Computed values

We ran HSE06 on Sr on Hf's site in monoclinic HfO2 (P21/c) (net spin 1 μB at charge -1 and 0 μB at charge -2) (remark: one charge is never the lowest (negative U); such energies were too low in their lab check) and found that its E$_{em}$^vert (e⁻ capture, initial q = -1) is 2.96 eV.